We ran harmonic transition-state theory on rev-vdW-DF2 on the reaction Ru(CH2CHCHCH2)(PhEt)* + O* → Ru(PhEt)* + CH2CHCHCH2O* on Ru(0001) precovered with 5.0 O per nm² (1.59 nm² cell, PhEt: ethylbenzene) (remark: this method missed its lab check on clean surfaces' barriers; a pose with a barely broken bond is lower; an adsorbed state may be short-lived; the barrier may be far too high, as the path may not begin at the reactant's lowest pose; only an estimate, as no saddle converged; may be too fast, as any rise to the separated fragments isn't counted) and found that its log10 of the forward rate constant in s⁻¹ at 200 °C, per site at unit coverages is -8.1, its log10 of the forward rate constant in s⁻¹ at 300 °C, per site at unit coverages is -4.2 and its log10 of the forward rate constant in s⁻¹ at 400 °C, per site at unit coverages is -1.5. We ran PBEsol on r2SCAN geometries on substitutional Be on the Ta site in amorphous TaC (mean across local environments, one per site) (remark: not checked against measurements; a learned potential made the glass; some hops don't start from their lowest state; some hops differ from the host atom's; only 1 site gave a value; sites were chosen for an easy hop of the host's atom) and found that its binding energy to a neighboring Ta vacancy (positive = attractive) is -1.00 eV and its activation energy of the vacancy hop relative to that of Ta itself (difference in barriers minus vacancy binding) is -0.36 eV. When an O atom (bonded to 1 In, 1 Ga and 2 Zn; 3.72 Å from the defect) at an O vacancy with one H 2.7 Å away (charge -1; as H on metal; the missing O was bonded to 2 In and 2 Zn; the metals nearest to the vacant site are In at 1.7 Å, Zn at 1.9 Å, In at 2.0 Å, Zn at 2.7 Å and Ga at 3.6 Å) in amorphous In-Ga-Zn oxide (In:Ga:Zn = 5:1:6) is calculated with HSE06 on r2SCAN geometries (remark: such values missed their lab check; a learned potential made the glass; it may ionize in a larger cell; metals trap two of the electrons, and in HSE06 such forms are almost never as stable as charge +1), the ¹⁷O quadrupole coupling C_Q (eQV_zz/h) is -3.30 MHz. When Zn0.67Mg0.33O (wurtzite), Zr content 4.17% of cation sites, compensating cation vacancies 4.17% of cation sites (0 GPa, one Zn28Mg16Zr2O48 quasirandom supercell, lowest of the unconstrained ferroelectric switching paths found, 48 formula units) is calculated with HSE06 on r2SCAN+rVV10 geometries, the calculated band gap (at the transition state) is 3.5 eV. When an O vacancy with added 2 H near the interface of monoclinic HfO2(001) on amorphous SiO2 (0.7 Å into the monoclinic HfO2 from interface 1) is calculated with r²SCAN (remark: one site in one model; this method missed its lab check), the r(O-H) at charge +2 is 0.963 Å, the harmonic O-H stretch wavenumber, charge state +2 is 3796 cm^-1, the anharmonic O-H stretch wavenumber, charge state +2 is 3623 cm^-1, the harmonic O–deuterium stretch wavenumber, q = +2 is 2763 cm^-1 and the anharmonic fundamental O–²H stretch wavenumber, charge state +2 is 2671 cm^-1. We ran r2SCAN+rVV10 on an F atom (in a molecule with no bond to the surface; bonded to Cl; accepting 2 H bonds from O; one of 2 alike) of intact adsorbed ClF3 on hydroxylated α-Al2O3(0001) termination with 15.3 μ-OH/nm² (coverage 0.73 × 10¹⁴ cm⁻²) and found that its d_F-Cl is 1.81 Å, its minimum H···A hydrogen-bond distance with this atom as acceptor A and O as donor is 1.84 Å and its Δz above the uppermost heavy atom of the adsorbate-free surface is 2.3 Å. When the reaction of W(CH3)6 gas with 3 CH3CH(CH3)OH gas to form solid tungsten, 3 CH3C(CH3)O(g) and 6 CH4(g) is calculated with ωB97M(2) with measured sublimation enthalpies (remark: the same calculation in ωB97M-V missed its lab check), the reaction enthalpy ΔH at T = 298 K is -5.32 eV. We ran r2SCAN+rVV10 on the band of the O-H stretch of hydrogen-bonded OH bonded to Ga and In (one mode per cell) at the reacting site before the step O-SiH3* + H2O → O-SiH2(OH)* + H2 (earlier: SiH3(NiPr2) binds at O-H and loses NiPr2 as HNiPr2) on amorphous InGaZnO4 surface carrying 6.9 × 10¹⁴ OH/cm² (in-plane cell area of 1.2 nm²) (remark: such values missed their lab check in r2SCAN+rVV10; one small patch, and a learned potential made the glass) and found that its ω_harm is 3379 cm^-1 and its harmonic frequency with H replaced by D is 2465 cm^-1. We ran transition-state theory on RPBE//r2SCAN+rVV10 on the reaction GaCl3(g) → GaCl2* + Cl* (dissociative adsorption; GaCl2 goes to the As atom and Cl to the In atom) at two bonded surface atoms (bare In and bare As) on clean InAs(110) surface (A = 1.57 nm² per surface cell) (remark: r2SCAN+rVV10 missed its lab check on barriers) and found that its log10 of the rate constant in s⁻¹ from the adsorbed state at 400 °C is 8.2, its log10 of the rate constant in s⁻¹ from the adsorbed state at 550 °C is 9.1 and its log10 of the rate constant in s⁻¹ from the adsorbed state at 700 °C is 9.7. When an ordered monolayer of the sulfonic acid C8H18O3S (R-SO3H → RSO3* + H*, R = octyl, H* on a surface anion) on clean (10-10) facet of GaN (packing density 2.43 molecules/nm², 2 per supercell) is calculated with r2SCAN+rVV10 on rev-vdW-DF2 geometries (remark: not checked against measurements), the energy change per molecule on reaction of the gas with the uncoated surface (negative if energy is released) is -4.64 eV. When iron diffusing by the vacancy mechanism in rhodium aluminide [Pm-3m] (substituting for Al, as a complex with a vacant Al site) is calculated with PBEsol on r2SCAN geometries (remark: the same calculation in r2SCAN missed its lab check), the diffusion activation energy at constant vacancy concentration is 2.71 eV. We ran HSE on the complex formed by a tantalum-for-hafnium substitution and a zirconium-for-hafnium substitution in monoclinic hafnia [P21/c] (charge 0, spin 1/2, about C1 symmetry, nucleus: Ta with 7 O at 2.01 to 2.23 Å, part of the defect and with the most spin) (remark: transition-metal guests' couplings missed their lab check; much of the isotropic part may be the PAW potential's error; the PAW potential made test molecules' isotropic parts too large; the orbital term is left out, and may be large; the isotropic part lacks core polarization; in a test radical the isotropic part was over 25% off the all-electron value) and found that its smallest-magnitude principal value of the ¹⁸¹Ta hyperfine coupling tensor is -295 MHz, its ¹⁸¹Ta hyperfine matrix eigenvalue with the middle absolute value is -530 MHz and its ¹⁸¹Ta hyperfine tensor principal value of largest magnitude is -556 MHz. When the reaction Ga(C2H5)2* → GaC2H5* + H* + C2H4(g) (β-hydride elimination; the group's β H atom goes to a surface Ge atom that is three or more bonds from its site) at the two atoms of one dimer (Ge-Ga(C2H5)2 and Ge-H) on otherwise clean Ge(001)-2×1 (2.56 nm² cell) is calculated with r2SCAN+rVV10 (remark: the surface rearranged as it relaxed), the change in activation barrier due to zero-point energy is -0.15 eV and the ΔZPE of reaction (to separated products) is -0.16 eV. We ran PBEsol on HSE06 geometries on a silver-for-silicon substitution in zinc-blende Si0.5Ge0.5 (an ordered alloy, charge +1, spin 1, about Cs symmetry, nucleus: Ge with 3 Si at 2.38 to 2.39 Å and 1 Ag at 2.52 Å, with the most spin) and found that its local spin population from Voronoi analysis is 0.213 electrons. We ran r²SCAN on a Zn atom (bonded to 4 O; 3.16 Å from the defect) at an O vacancy (charge +2; the missing O was bonded to 3 In and 1 Zn; nearest metals In at 2.0 Å, Zn at 2.4 Å, In at 2.5 Å, In at 2.6 Å and Zn at 3.2 Å) in amorphous In-Zn oxide (In:Zn = 2:1) (remark: such values missed their lab check; a learned potential made the glass) and found that its C_Q(⁶⁷Zn) is 20.2 MHz and its EFG tensor asymmetry is 0.14. We ran r²SCAN on an O atom (bonded to 2 Ga and 1 Zn; 3.78 Å from the defect) at an O vacancy holding two H (charge 0; as two H on metals; the missing O was bonded to 2 Ga and 1 Zn; nearest metals Ga at 1.7 Å, Ga at 2.9 Å, Ga at 3.1 Å, Zn at 3.6 Å and Ga at 3.7 Å) in amorphous Ga-Zn-O with Ga:Zn = 1:1 (remark: not checked against measurements; a learned potential made the glass; includes a lasting rearrangement of the glass; with the core hole its sign may differ) and found that its initial-state oxygen 1s core-electron binding energy minus its mean value in the film without defects is 0.58 eV and its initial-state oxygen 1s core-electron binding energy minus that of the same atom without the defect is 0.36 eV. When Cl on O's site next to interstitial F in monoclinic ZrO2 [P21/c] (charge +1, spin 1/2, on the O site with 3 Zr at a mean 2.09 Å, about C1 symmetry, nucleus: O with 4 Zr at 2.17 to 2.26 Å, 2.66 Å from the atom with the most spin) is calculated with PBEsol on HSE06 geometries (remark: this charge is never the stable one), the isotropic ¹⁷O hyperfine constant A_iso is -6.90 MHz, the anisotropic part b of the ¹⁷O hyperfine interaction (A∥ = a_iso + 2b) is -4.73 MHz, the electric quadrupole interaction constant eQV_zz/h of O-17 is -0.80 MHz and the local spin population from Voronoi analysis is 0.029 electrons. When a struck Te lattice atom in antimony(III) telluride (quintuple-layer tetradymite, 3 bonded Sb, 140 atoms at 0 K with the r2SCAN+rVV10 lattice, PKA direction roughly 3° from [0001], 53° from pointing at a bonded neighbour, its line passing 2.3 Å from the Te atom 3.8 Å ahead) is calculated with r2SCAN molecular dynamics (remark: not checked against measurements; from the kinematics of one head-on collision with a free atom), the E_min of H ions to transfer Ed (any surviving defect) is 366 eV, the E_min of He ions to transfer Ed (any surviving defect) is 96.6 eV, the E_min of B ions to transfer Ed (any surviving defect) is 39.6 eV, the E_min of F ions to transfer Ed (any surviving defect) is 25.3 eV, the E_min of Ar ions to transfer Ed (any surviving defect) is 15.7 eV and the E_min of As ions to transfer Ed (any surviving defect) is 12.2 eV. When an In atom (with a share of the trapped electrons; neighbours O at 2.06, 2.13, 2.16 and 2.21 Å; nearest metal In at 3.02 Å; 2.19 Å from the defect) at an O vacancy (charge 0; the missing O was bonded to 3 In; nearest metals In at 1.8 Å, In at 1.9 Å, In at 2.2 Å, Zn at 3.4 Å and Zn at 3.5 Å) in amorphous In-Zn-O with In:Zn = 5:1 is calculated with LAK ΔSCF on r2SCAN geometries (remark: not checked against measurements; a learned potential made the glass; it may ionize in a larger cell; includes a lasting rearrangement of the glass), the In 3d XPS binding energy shift vs. the mean over In atoms in the defect-free film is 0.21 eV. We ran LAK ΔSCF on r2SCAN geometries on a C atom (bonded to 6 Ta at 2.18 to 2.24 Å; 3.1 Å from the defect's centre; 2.2 Å into the electrode from the electrode's outer plane) at a C vacancy (4.4 Å into the electrode from the electrode's outer plane) in a stack of monoclinic HfO2(001) film with TaC(001) top and bottom electrodes (remark: atoms' shifts narrowly missed their lab check; one small model of the interface; the stack has a lower, rebuilt form) and found that its C 1s core-level shift (CLS) referenced to the same atom in the defect-free cell is 0.16 eV. When the P6₃mc phase of ZnO with 1.39% of its zinc atoms replaced by vanadium (5.9×10²⁰ cm⁻³) (neutral dopants in a periodic supercell, undoped r2SCAN lattice parameters, without SOC) is calculated with TASK on r2SCAN geometries (remark: the same calculation in HSE06 missed its lab check), the BM shift (undoped host, RBA, same electron density n) is 0.882 eV, the rigid-band electron optical effective mass of the undoped host at equal carrier density is 0.398 m0 and the unscreened ħω_p (undoped host, rigid bands, same electron concentration) is 1.43 eV. When an O vacancy decorated with 2 H atoms in the interfacial region of HfO2 on Ge(001) (0.4 Å into the amorphous HfO2 from interface 1, the upper (001) face of germanium against HfO2) is calculated with r²SCAN (remark: one site in one model; the passivant doesn't stay bonded at the defect; not checked against measurements), the Eb(2 H), free-atom reference, positive if bound, EF at EV(Ge) is 6.29 eV and the dissociation energy into 2 free H atoms, Fermi level at midgap of Ge is 6.02 eV. When diffusion of the pair of substitutional As and a vacancy on Si sites in bulk C54 TiSi2 is calculated with RPBE (remark: the same calculation in r2SCAN missed its lab check), the migration activation energy is 0.70 eV. When Mo at the Σ7 (321)[-111] symmetric tilt grain boundary in fcc Rh (substituting for Rh, 3.7 solute atoms per nm²) is calculated with r2SCAN + Landauer transport (remark: this method missed its lab check on pure metals' clean boundaries; the solute hardly binds there; the solute's site lies off the boundary plane; may not be converged), the increase in resistance-area product over the clean boundary is 0.155 fΩ m², the areal resistance is 0.658 fΩ m², the average electron reflection coefficient is 60.4 % and the Landauer G/A is 0.9168 ×10¹⁵ S/m².